Computed values

| Crystal | System | Method | Remark | Reaction barrier [eV] | Activation barrier for the reverse reaction, starting from the adsorbed products [eV] |
|---|---|---|---|---|---|
| amorphous SiO2 surface with 4.1 OH groups per square nanometer | reaction O-H* + O-SiHMe(OEt)* → (O)2SiHMe* + EtOH (later ligand exchange; following O-H* + SiHMe(OEt)2 → O-SiHMe(OEt)* + EtOH; the grafted Si is bonded to one O of the surface), 1.45 nm² surface cell | HSE06-D3(BJ)//r2SCAN+rVV10 with a CCSD(T) cluster correction | r2SCAN+rVV10 missed its lab check on barriers; one patch of a glass that a learned potential made; the reference surface relaxed to a lower form | 1.57 | 1.14 |